DFT results

ordered ZnTe0.5Se0.5 (P-4m2) by PBEsol => lattice constant a 4.144 Å, lattice constant c 5.838 Å
ordered Ta0.5Nb0.5N, (010)-cut slab, around 12 Å in thickness, indices relative to the ordered structure's axes, outermost N exchanged for P by PBE => computed band gap 0.0 eV